## atomic F on the Ir(111) surface, 1.7 F atoms/nm², most stable site
BEEF-vdW on rescaled rev-vdW-DF2 geometries results
remark: the same calculation in rev-vdW-DF2 missed its lab check on pure metals
adsorption energy (F taken from gaseous HF minus ½ H2, negative if exothermic): 0.23 eV

## one H2O molecule on free-standing graphene with a ten-atom hole (two fused rings) whose 8 rim atoms each carry one H
HSE06-D3(BJ) on r²SCAN+rVV10 geometries results
remark: r2SCAN+rVV10 missed its lab check on the few such cases measured
ΔE_ads in the physisorption well (negative when bound): -0.320 eV

## AlMe3 adsorbed on hydroxylated α-Al2O3(0001), with 15.3 bridging OH per nm², coverage 0.73 per nm², intact
ωB97M-V//r²SCAN+rVV10 results
remark: not checked against measurements
E_ad with ½ E(Al2Me6) as the gas-phase reference: -1.22 eV

## AlMe2Cl adsorbed on amorphous SiO2 with 4.1 OH per nm², coverage 0.69 per nm², intact
r²SCAN+rVV10 results
remark: this method missed its lab check; one small patch, and a learned potential made the glass; the surface is metastable, as it has a lower form
adsorption energy relative to half a free dimethylaluminum chloride molecule, [AlMe2Cl]2: -0.85 eV

## atomic C on the Rh(100) surface, 1.7 C atoms/nm², most stable site
BEEF-vdW on rescaled rev-vdW-DF2 geometries results
remark: the same calculation in rev-vdW-DF2 missed its lab check on pure metals
formation energy of adsorbed carbon from CH4(g) with 2 H2(g) as byproduct (negative means exothermic): 0.83 eV

## Ar/1H-WS2 (one Ar atom, pristine free-standing monolayer)
rev-vdW-DF2 on r²SCAN+rVV10 geometries results
remark: r2SCAN+rVV10 missed its lab check on the few such cases measured
ΔE_ads in the physisorption well (negative when bound): -0.098 eV

## AlCl3 on clean NiSi(010) (Pnma setting, b the shortest axis), coverage 0.89 per nm², intact
rev-vdW-DF2 results
remark: not checked against measurements; may include a relaxation of the slab itself; the thin slab distorts; the surface is metastable, as it has a lower form
E(adsorbate/surface) − E(surface) − ½E(Al2Cl6): -1.33 eV

## AlCl3/TiN(100), clean surface, coverage 0.86 per nm², intact
rev-vdW-DF2 results
remark: the same calculation in r2SCAN+rVV10 missed its lab check
E(adsorbate/surface) − E(surface) − ½E(Al2Cl6): -2.01 eV

## AlMe3 adsorbed on AlN(0001), with OH on three in four of the top Al atoms and H2O on the rest, coverage 1.00 per nm², intact
RPBE-D3//r²SCAN+rVV10 results
remark: not checked against measurements; the slab has an unscreened polarization field; the surface is metastable, as it has a lower form
E_ad with ½ E(Al2Me6) as the gas-phase reference: -0.60 eV

## DMAC (AlMe2Cl) on bare NiAl(110), coverage 1.08 per nm², intact
r²SCAN+rVV10 results
remark: this method missed its lab check
adsorption energy relative to half a free dimethylaluminum chloride molecule, [AlMe2Cl]2: -0.55 eV

## atomic Cl on the Al-terminated θ-CuAl2(001) surface, 1.4 Cl atoms/nm², most stable site
r²SCAN+rVV10 on rescaled rev-vdW-DF2 geometries results
remark: the same calculation in rev-vdW-DF2 missed its lab check on pure metals
adsorption energy (Cl taken from gaseous HCl minus ½ H2, negative if exothermic): -1.60 eV

## one HF molecule on free-standing monolayer h-BN with a ten-atom hole (two fused rings) whose 8 rim atoms each carry one H, the relaxed defect's two sides differ, and one is called the upper
r²SCAN+rVV10 results
remark: r2SCAN+rVV10 missed its lab check on the few such cases measured
adsorption energy (in its physisorption well on the upper side, negative if bound): -0.350 eV
barrier to pass through the sheet from its physisorption well on the upper side: 0.046 eV

## AlMe2Cl adsorbed on θ-TaN(0001), with a full layer of NH in the places of the next N, coverage 1.12 per nm², intact
vdW-DF2 results
remark: not checked against measurements; an idealized termination
adsorption energy relative to half a free dimethylaluminum chloride molecule, [AlMe2Cl]2: -0.15 eV

## AlMe3 adsorbed on Si(100)-(2×1), with one Cl on each dimer atom, coverage 0.85 per nm², intact
ωB97M-V//r²SCAN+rVV10 results
remark: not checked against measurements; at best metastable, as a reacted form is lower in r2SCAN+rVV10
E_ad with ½ E(Al2Me6) as the gas-phase reference: 0.07 eV

## DMAC (AlMe2Cl) on bare GaAs(110), coverage 0.74 per nm², intact
r²SCAN+rVV10 results
remark: this method missed its lab check
adsorption energy relative to half a free dimethylaluminum chloride molecule, [AlMe2Cl]2: -0.88 eV

## dimethylaluminium chloride adsorbed on Ge(100)-(2×1) terminated by one H on each dimer atom, coverage 0.78 per nm², intact
ωB97M-V//r²SCAN+rVV10 results
remark: not checked against measurements
adsorption energy relative to half a free dimethylaluminum chloride molecule, [AlMe2Cl]2: -0.04 eV

## AlMe2Cl adsorbed on hydroxylated MgO(111), with 13.1 bridging OH per nm², coverage 1.09 per nm², intact
RPBE-D3//r²SCAN+rVV10 results
remark: not checked against measurements
adsorption energy relative to half a free dimethylaluminum chloride molecule, [AlMe2Cl]2: -1.51 eV

## AlMe2Cl adsorbed on bare InP(110), coverage 0.68 per nm², intact
r²SCAN+rVV10 results
remark: this method missed its lab check
adsorption energy relative to half a free dimethylaluminum chloride molecule, [AlMe2Cl]2: -1.15 eV

## atomic Si on the Al/Ir-terminated IrAl(110) surface, 2.0 Si atoms/nm², most stable site
BEEF-vdW on rescaled rev-vdW-DF2 geometries results
remark: the same calculation in rev-vdW-DF2 missed its lab check on pure metals
adsorption energy (Si taken from solid Si, negative if exothermic): -0.31 eV

## AlMe2Cl adsorbed on hydroxylated monoclinic ZrO2(-111), with 4.5 bridging OH per nm², coverage 0.75 per nm², intact
rev-vdW-DF2//r²SCAN+rVV10 results
remark: not checked against measurements; partly dissociated, with a bond stretched by over 18%; a bond of the surface opens
adsorption energy relative to half a free dimethylaluminum chloride molecule, [AlMe2Cl]2: -1.77 eV

## clean GaN(11-20), reaction GaCH3(g) → GaCH3* (adsorption of a growth species), 1.14 nm² cell
RPBE//r²SCAN+rVV10 results
remark: not checked against measurements
E_ads (negative for exothermic adsorption): -1.32 eV

## one He atom on free-standing monolayer 1H-WS2 with two S vacancies, one in each face and as close as they can be
RPBE-D3(0) on r²SCAN+rVV10 geometries results
remark: r2SCAN+rVV10 missed its lab check on the few such cases measured
ΔE_ads in the physisorption well (negative when bound): -0.040 eV

## InN(0001):H, reaction GaCH3(g) → GaCH3* (adsorption of a growth species), H on three top atoms in four, 1.30 nm² cell
rev-vdW-DF2//r²SCAN+rVV10 results
remark: not checked against measurements
E_ads (negative for exothermic adsorption): -2.15 eV

## isolated Kr atom on a free-standing pristine graphene sheet
rev-vdW-DF2 on r²SCAN+rVV10 geometries results
remark: r2SCAN+rVV10 missed its lab check on the few such cases measured
ΔE_ads in the physisorption well (negative when bound): -0.119 eV

## AlCl3 on the (0001) face of β-Si3N4 carrying 6.0 Si–H and 6.0 NH per square nanometre, coverage 0.67 per nm², intact
ωB97M-V//r²SCAN+rVV10 results
remark: not checked against measurements
E(adsorbate/surface) − E(surface) − ½E(Al2Cl6): -0.97 eV

## clean Si(001)-2x1, As top layer, reaction As4(g) → As4* (adsorption of a growth species), 2.36 nm² cell
HSE06-D3(BJ)//r²SCAN+rVV10 results
remark: not checked against measurements
E_ads (negative for exothermic adsorption): -0.91 eV

## AlCl3 on F-terminated wurtzite ZnO(10-10), 11.9 F per nm², coverage 0.75 per nm², intact
r²SCAN+rVV10 results
remark: not checked against measurements; the surface is metastable, as it has a lower form; at best metastable, as a reacted form is lower in r2SCAN+rVV10; a bond of the surface opens
E(adsorbate/surface) − E(surface) − ½E(Al2Cl6): -1.68 eV

## atomic H on the W(110) surface, 1.8 H atoms/nm², most stable site
rev-vdW-DF2 results
remark: this method missed its lab check on pure metals
hydrogen adsorption energy E_ads referenced to gas-phase 1/2 H2 (negative values are exothermic): -0.73 eV

## AlCl3 on non-crystalline HfO2 with 6.7 F per nm², coverage 0.84 per nm², intact
RPBE-D3//r²SCAN+rVV10 results
remark: not checked against measurements; one small patch, and a learned potential made the glass; the surface is metastable, as it has a lower form
E(adsorbate/surface) − E(surface) − ½E(Al2Cl6): -1.18 eV

## AlMe3 adsorbed on bare Au(111), coverage 0.86 per nm², intact
rev-vdW-DF2 results
remark: the same calculation in r2SCAN+rVV10 missed its lab check; the real surface's reconstruction is left out
E_ad with ½ E(Al2Me6) as the gas-phase reference: -0.33 eV

## atomic B on the Si-terminated CoSi2(111) surface, 2.0 B atoms/nm², most stable site
RPBE on rescaled rev-vdW-DF2 geometries results
remark: the same calculation in rev-vdW-DF2 missed its lab check on pure metals; the thin clean slab is slightly more stable with its upper planes slid
reaction energy ΔE of BH3(g) → B(ads) + 3/2 H2(g) (ΔE < 0 exothermic): 0.11 eV

## AlMe2Cl adsorbed on zinc-blende ZnS(110), with one H2S for each top Zn, a third of them split into SH and H, coverage 0.82 per nm², intact
RPBE-D3//r²SCAN+rVV10 results
remark: not checked against measurements
adsorption energy relative to half a free dimethylaluminum chloride molecule, [AlMe2Cl]2: -0.57 eV